First-principles data

formula & symmetry & functional & result \\
\hline
ZnIn$_3$PTe$_3$Se & P1 & BEEF-vdW & electron effective mass 0.08 m_e \\
RhNiCuAl3 & P4mm & HSE06 & compression modulus 164 GPa \\